Calculated properties

amorphous InGaZnO4, Zn atom (neighbours O at 1.97, 1.98, 2.11, 2.12 and 2.20 Å; nearest metal Zn at 2.83 Å), defect-free, quenched sample 7; r²SCAN (remark: not checked against measurements; a learned potential made the glass); Zn 1s XPS binding energy shift (initial-state approximation) referenced to the mean of all Zn sites in the defect-free film: -0.31 eV